Computed values

According to HSE06, an O dangling bond (backed by one Ge) near the interface of GeO2 on Ge(001) (5.0 Å into the amorphous GeO2 from interface 2, total charge 0, reaction: O-H + H′2 → O-H′ + HH′) (remark: one path at one site in one model; not checked against measurements) has an initial state (IS) energy with the noninteracting neutral passivated defect and H2 gas molecule as the reference of -0.01 eV, an energy of the transition state with respect to a lone neutral passivated site and a free H2 molecule of 2.85 eV and an energy of the final state with respect to the neutral passivated site alone and a free H2 molecule of -0.01 eV.
According to HISS, an N dangling bond (backed by two Si) near the interface of Si3N4 on the polar faces of Al0.25Ga0.75N (3.3 Å into the amorphous Si3N4 from interface 1, the metal face, (0001), of Al0.25Ga0.75N against Si3N4, total charge 0, reaction: N-H + H′2 → N-H′ + HH′) (remark: one path at one site in one model; not checked against measurements) has an initial state (IS) energy with the noninteracting neutral passivated defect and H2 gas molecule as the reference of 0.43 eV, an energy of the transition state with respect to a lone neutral passivated site and a free H2 molecule of 2.50 eV and an energy of the final state with respect to the neutral passivated site alone and a free H2 molecule of 0.43 eV.
According to r2SCAN+rVV10, a Si dangling bond with two Ge back bonds and one O back bond near the interface between a HfO2/SiO2 stack and Si0.75Ge0.25(001) strained to the Si lattice constant (0.4 Å into the Si0.75Ge0.25 from interface 4, the lower (001) face of Si0.75Ge0.25 against SiO2, total charge 0, reaction: Si-H + H′2 → Si-H′ + HH′) (remark: one path at one site in one model; the reactants have a lower arrangement; the same calculation in HSE06 missed its lab check) has an initial state (IS) energy with the noninteracting neutral passivated defect and H2 gas molecule as the reference of 0.41 eV.
According to RPBE, an N dangling bond (backed by two Si) near the interface of Si3N4 on the polar faces of GaN (2.7 Å into the amorphous Si3N4 from interface 1, the Ga face, (0001), of GaN against Si3N4, total charge 0, reaction: N-H + H′2 → N-H′ + HH′) (remark: one path at one site in one model; the bonds that change differ from those named; not checked against measurements) has an initial state (IS) energy with the noninteracting neutral passivated defect and H2 gas molecule as the reference of 2.28 eV and an energy of the final state with respect to the neutral passivated site alone and a free H2 molecule of 1.17 eV.